Simulation summary

compound, space group, case, functional, remark, result
TiSiC2, P-4m2, uniaxial strain ε = -2% along [001], PBEsol+DMFT, -, largest lasting moment of a d shell in the paramagnet 0.000 μB; largest instantaneous moment of a d shell 1.461 μB
AlHfNbO6, P-31c, -, GGA-PBEsol, -, hole mass (harmonic mean over directions) 0.958 m_e; shear modulus (Hill average) 103.0 GPa; Young's modulus (Hill average) 264.1 GPa; elastic constant C11 393.7 GPa; elastic constant C12 164.8 GPa
AlSiTe, R-3m, -, optB88-vdW, -, hole mass (harmonic mean over directions) 0.313 m_e
Cs4ZnAsP, R3m, -, GGA-PBEsol, -, formation energy -0.42 eV per atom
Ca2ThS4, Cmmm, "uniaxial strain ∥ [001]: -4.5%, transverse dimensions constant", GGA-PBEsol, -, calculated smallest direct gap 2.313 eV
Sr2Ag, Pnnm, -, HSE06 hybrid DFT, "doubtful: the k-mesh, or the interpolation on it, may be too coarse", density of states within about 0.2 eV of the Fermi level 0.640 states/eV per atom
Sc3ZnC, P63/m, -, vdW-DF3-opt1, -, density of states within about 0.2 eV of the Fermi level 0.759 states/eV per atom
AgInGeS4, I-4, -, PBEsol+D3, -, volume 22.9 Å³ per atom